First-principles data

Q: What does r²SCAN give for calcium-ferrite-type CaGa2O4 [Pnma]?
A: The pressure derivative of the highest mode frequency is 4.5 cm-1/GPa, the Gruneisen parameter of the highest phonon mode is 1.27, the γ_min for phonon modes with ω ≥ 50 cm-1 is 0.7 and the incompressibility is 189 GPa.

Task: estimate the r²SCAN result for Y2Sn5 [Pmmn].
Answer: pressure derivative of the highest mode frequency 5.4 cm-1/GPa, Gruneisen parameter of the highest phonon mode 1.86, γ_min for phonon modes with ω ≥ 50 cm-1 1.2 and incompressibility 62 GPa

Task: estimate the r²SCAN result for Sc2Ir [Fd-3m].
Answer: pressure derivative of the highest mode frequency 3.1 cm-1/GPa, Gruneisen parameter of the highest phonon mode 1.30, γ_min for phonon modes with ω ≥ 50 cm-1 0.6 and incompressibility 122 GPa

Q: What does r²SCAN give for chalcopyrite CuAlSe2?
A: The pressure derivative of the highest mode frequency is 6.0 cm-1/GPa, the Gruneisen parameter of the highest phonon mode is 1.17, the γ_min for phonon modes with ω ≥ 50 cm-1 is -1.0 and the incompressibility is 72 GPa.
In the lab, it shows a bulk modulus of 84 GPa (chalcopyrite).

Task: estimate the r²SCAN+U result for CuFeO(PO4) [Pnma].
Answer: pressure derivative of the highest mode frequency 4.2 cm-1/GPa, Gruneisen parameter of the highest phonon mode 0.55, γ_min for phonon modes with ω ≥ 50 cm-1 -6.1 and incompressibility 146 GPa

Task: estimate the r²SCAN+rVV10 result for Ca4Bi2O (calcium bismuth oxide) [I4/mmm].
Answer: pressure derivative of the highest mode frequency 14.8 cm-1/GPa, Gruneisen parameter of the highest phonon mode 2.31, γ_min for phonon modes with ω ≥ 50 cm-1 0.37 and incompressibility 51 GPa

Q: What does r²SCAN give for elpasolite Rb2NaAlF6 [Fm-3m]?
A: The pressure derivative of the highest mode frequency is 8.1 cm-1/GPa, the Gruneisen parameter of the highest phonon mode is 0.72, the γ_min for phonon modes with ω ≥ 50 cm-1 is 0.51 and the incompressibility is 50 GPa.

Task: estimate the r²SCAN+rVV10 result for BiSbO3 [Pnnm].
Answer: pressure derivative of the highest mode frequency 5.5 cm-1/GPa, Gruneisen parameter of the highest phonon mode 0.21, γ_min for phonon modes with ω ≥ 50 cm-1 -0.3 and incompressibility 31 GPa

Q: What does r²SCAN give for α-Zr5Si4?
A: The pressure derivative of the highest mode frequency is 4.6 cm-1/GPa, the Gruneisen parameter of the highest phonon mode is 1.61, the γ_min for phonon modes with ω ≥ 50 cm-1 is 1.14 and the incompressibility is 140 GPa.

Task: estimate the r²SCAN result for Nb5Ge3B [P63/mcm].
Answer: pressure derivative of the highest mode frequency 3.3 cm-1/GPa, Gruneisen parameter of the highest phonon mode 1.12, γ_min for phonon modes with ω ≥ 50 cm-1 0.6 and incompressibility 198 GPa

Task: estimate the r²SCAN result for CuSeO4 [Pnma].
Answer: pressure derivative of the highest mode frequency 1.5 cm-1/GPa, Gruneisen parameter of the highest phonon mode 0.10, γ_min for phonon modes with ω ≥ 50 cm-1 -0.8 and incompressibility 58 GPa

Task: estimate the r²SCAN result for Ruddlesden-Popper Sr2TiO4 [I4/mmm].
Answer: pressure derivative of the highest mode frequency 4.6 cm-1/GPa, Gruneisen parameter of the highest phonon mode 1.14, γ_min for phonon modes with ω ≥ 50 cm-1 0.3 and incompressibility 139 GPa

Q: What does r²SCAN give for intermetallic MnCo2 [P-3m1]?
A: The pressure derivative of the highest mode frequency is 3.1 cm-1/GPa, the Gruneisen parameter of the highest phonon mode is 1.85, the γ_min for phonon modes with ω ≥ 50 cm-1 is 1.68 and the incompressibility is 161 GPa.

Task: estimate the r²SCAN result for B2 VRu [Pm-3m].
Answer: pressure derivative of the highest mode frequency 2.0 cm-1/GPa, Gruneisen parameter of the highest phonon mode 3.30, γ_min for phonon modes with ω ≥ 50 cm-1 3.3 and incompressibility 247 GPa

Q: What does r²SCAN give for Al4C2SeS [I-4]?
A: The pressure derivative of the highest mode frequency is 8.5 cm-1/GPa, the Gruneisen parameter of the highest phonon mode is 1.29, the γ_min for phonon modes with ω ≥ 50 cm-1 is -0.2 and the incompressibility is 115 GPa.

Q: What does r²SCAN give for WRu3 [Pmmn]?
A: The pressure derivative of the highest mode frequency is 1.5 cm-1/GPa, the Gruneisen parameter of the highest phonon mode is 2.14, the γ_min for phonon modes with ω ≥ 50 cm-1 is 1.8 and the incompressibility is 332 GPa.

Task: estimate the r²SCAN result for antiperovskite Ca3SnO [Pm-3m].
Answer: pressure derivative of the highest mode frequency 9.3 cm-1/GPa, Gruneisen parameter of the highest phonon mode 1.90, γ_min for phonon modes with ω ≥ 50 cm-1 0.8 and incompressibility 60 GPa

Q: What does r²SCAN+U+rVV10 give for CdCl2-type NiO2?
A: The pressure derivative of the highest mode frequency is 1.8 cm-1/GPa, the Gruneisen parameter of the highest phonon mode is 0.13, the γ_min for phonon modes with ω ≥ 50 cm-1 is 0.13 and the incompressibility is 48 GPa.

Q: What does r²SCAN give for TiCu2 [Cmcm]?
A: The pressure derivative of the highest mode frequency is 3.3 cm-1/GPa, the Gruneisen parameter of the highest phonon mode is 1.82, the γ_min for phonon modes with ω ≥ 50 cm-1 is 1.1 and the incompressibility is 149 GPa.

Q: What does r²SCAN give for PrPt3B (praseodymium platinum boride) [P4mm]?
A: The pressure derivative of the highest mode frequency is 5.1 cm-1/GPa, the Gruneisen parameter of the highest phonon mode is 1.67, the γ_min for phonon modes with ω ≥ 50 cm-1 is 1.6 and the incompressibility is 182 GPa.

Task: estimate the r²SCAN result for Y3WB7 (yttrium tungsten boride) [Cmcm].
Answer: pressure derivative of the highest mode frequency 5.1 cm-1/GPa, Gruneisen parameter of the highest phonon mode 1.17, γ_min for phonon modes with ω ≥ 50 cm-1 0.62 and incompressibility 177 GPa

Q: What does r²SCAN give for Cu2Cd Laves phase [P63/mmc]?
A: The pressure derivative of the highest mode frequency is 5.5 cm-1/GPa, the Gruneisen parameter of the highest phonon mode is 2.26, the γ_min for phonon modes with ω ≥ 50 cm-1 is 0.9 and the incompressibility is 118 GPa.

Task: estimate the r²SCAN+U+rVV10 result for NiRe2O8 [C2/m].
Answer: pressure derivative of the highest mode frequency -7.8 cm-1/GPa, Gruneisen parameter of the highest phonon mode -0.07, γ_min for phonon modes with ω ≥ 50 cm-1 -0.4 and incompressibility 9.8 GPa

Q: What does r²SCAN+rVV10 give for TaSe3 (tantalum selenide) [P21/m]?
A: The pressure derivative of the highest mode frequency is 2.5 cm-1/GPa, the Gruneisen parameter of the highest phonon mode is 0.38, the γ_min for phonon modes with ω ≥ 50 cm-1 is 0.18 and the incompressibility is 40 GPa.